Calculated properties

| Formula | Symmetry | System | Method | Density of states within about 0.4 eV of the Fermi level [states/eV per atom] |
|---|---|---|---|---|
| monoclinic TiCu2Al | P2/m | - | PBEsol | 0.826 |
| monoclinic Zr7TaC4N4 | Pm | hafnium at the zirconium position (Hf_Zr) (site 5 of 7), with 14.3% hafnium | r2SCAN | 0.288 |
| Sn2S3Te | Pmc21 | - | PBEsol+D3(BJ) | 0.151 |
| hexagonal CrRu5 | P-62m | - | r²SCAN-L | 0.955 |